First-principles data

Within HSE06 on r²SCAN geometries, an O atom (bonded to 1 In, 1 Ga and 1 Zn; 2.86 Å from the defect) at an O vacancy (charge 0; the missing O was bonded to 3 In; nearest metals In at 1.9 Å, In at 2.0 Å, In at 2.1 Å, Zn at 2.9 Å and Ga at 3.4 Å) in amorphous InGaZnO4 (cooled at 3 K/ps) (remark: such values missed their lab check; a learned potential made the glass) is found to have a quadrupole coupling C_Q of ¹⁷O of 4.95 MHz.